titanium(III) nitride (TiN) (Fm-3m), adsorbed Cl* on the (100) facet, surface: vicinal (501) (no reconstruction), step-edge direction: [010], terrace width: 10.5 Å, coverage: 1 Cl per 8.4 Å of step; DFT-PBEsol (remark: the same calculation in r2SCAN+rVV10 missed its lab check); E_terrace − E_step (total energies at the most stable site of each kind, positive if the step is preferred): 0.91 eV; change in step energy per unit length on moving Cl from the terrace to the step: -109 meV/Å; log10 of the step-to-terrace site occupancy ratio (most stable site of each, dilute Boltzmann estimate at 25 °C): 15.5; log10 of the step-to-terrace site occupancy ratio (most stable site of each, dilute Boltzmann estimate at 200 °C): 9.7; log10 of the step-to-terrace site occupancy ratio (most stable site of each, dilute Boltzmann estimate at 400 °C): 6.8